compound, case, theory, Si-Ge Wiberg bond order (bond to the leaving group), intrinsic atomic orbital charge on the central Si [e], intrinsic atomic orbital charge on the leaving Ge [e], Si-F Wiberg bond order (forming bond)
first TS on the Si–Ge cleavage pathway for F⁻ attack on the SiGe model cluster Si(GeH3)2(OH)-GeH3 in aqueous solution, "3 further explicit waters, etchant at 1 mol/L, associative path; at this point: Si-F forms", ωB97M-V/SMD//B3LYP-D4, 0.92, 0.78, 0.18, 0.19